We ran r2SCAN+U on MnNbO3F (P2_1/m, No. 11) and found that its hole effective mass along b is 5.3 m0. When C2H6MgO6 (Pbca, No. 61) is calculated with r2SCAN+rVV10, the hole effective mass along b is 2.5 m0, the effective hole mass along the crystallographic c axis is 11 m0 and the hole effective mass along the a axis is 24 m0.